When the (100) surface of ZrSiO4 (I-4m2) (3.7 Å film) is calculated with HSE06@PBE, the CBM depth below vacuum is 2.99 eV.
We ran r2SCAN on V_Si^0 (site 9 of 11) in GeSi11 (Cm) (supercell size: 36 atoms) (remark: doubtful: the moment doesn't fit the electron count, so bands are partly filled on this k-mesh) and found that its theoretical occupied-unoccupied gap is 0.000 eV.
We ran PBE on a (100)-cut slab of RuO2 (thickness t ≈ 11 Å) and found that its workfunction is 5.72 eV.
When a sheet of GeBi2Te4 (R-3m) (1 layer) is calculated with rVV10, the mean nearest-neighbour distance is 3.079 angstrom, the vertical distance between the top and bottom atoms is 11.21 angstrom and the unit-cell edge length a is 4.402 angstrom.